Computed values

formula	case	theory	remark	highest harmonic vibrational wavenumber of the guest in the rigid glass [1/cm]	harmonic vibrational frequency of the guest's 2nd highest mode with the glass atoms frozen [1/cm]	3rd highest guest harmonic frequency in the frozen-host approximation [1/cm]	ω_harm of the guest (4th highest mode, fixed host) [1/cm]	ω_harm of the guest (5th highest mode, fixed host) [1/cm]
normal-density amorphous SiO₂ generated by bond switching	one Cl2 molecule, at one cell's bottleneck, in a ring of 8 Si and 8 O atoms, centred 2.41 Å from the nearest atom of the undisturbed glass, closest contact Cl to O 2.65 Å, at the transition state	r2SCAN+rVV10	the glass is a bond-switching model	550	250	200	190	170